- monoclinic ordered Sn0.75Ge0.25O [No. 4]: DFT-LDA me* 0.33 m_e
- monoclinic yttrium niobate (YNbO4) [No. 14], uniaxially strained by -1.2% along [001]: revPBE (remark: doubtful: the differences between the cells may be largely numerical noise or rounding) me* 0.68 m_e
- orthorhombic Br1 I2 Pb1 Rb1 [No. 47], under 8 GPa pressure: DFT-LDA (remark: doubtful: the gap is so narrow that the bands may be inverted) me* 0.20 m_e
- In3ScN4 [P3m1], on the lattice of In3AlN4: r²SCAN me* 0.16 m_e
- gallium(II) sulfide (GaS), 2D slab, lattice fixed to that of GaSe: DFT-LDA me* 0.18 m_e
- LuYAl2O6 [I-42m]: GGA-PBE me* 0.71 m_e
- orthorhombic Hf2 O8 Ti1 Zr1 [No. 25], under 3 GPa pressure: DFT-LDA me* 2.02 m_e
- monoclinic Cd1 In2 Se2 Te2 [No. 5], uniaxially strained by -3% along [100]: DFT-LDA me* 0.07 m_e